Formula & Case & Functional & Remark & Result \\
\hline
amorphous InGaZnO4 cooled from the melt at 3 K/ps & In atom (bonded to 5 O and 1 H; to 5 O without the defect; 2.13 Å from the defect) at interstitial H (charge -1; as H on metal; nearest metals Ga at 1.6 Å, In at 2.1 Å, Zn at 2.6 Å, Zn at 3.2 Å and Zn at 3.3 Å) & LAK on r2SCAN geometries & such values missed their lab check, which had only other elements; a learned potential made the glass; usually not the lowest form at this charge; includes a lasting rearrangement of the glass & nuclear quadrupole interaction constant C_Q(¹¹⁵In) 211 MHz \\
charge-compensated Dy-doped tetragonal HfO2 (P42/nmc) with Dy on 12.5% of cation sites and vacancies on 3.12% of O sites & stress-free, one quasi-random Hf28Dy4O62 cell & HSE06 & the same calculation in r2SCAN+rVV10 missed its lab check; the tetragonal cell is distorted, and is tetragonal only on average; the cell is held, and may deform if free & direction-averaged clamped-strain static permittivity 37.1; lowest principal static κ at fixed strain 28.0; intermediate principal component of the static permittivity tensor (clamped) 29.8; largest principal static dielectric constant at fixed strain 53.6 \\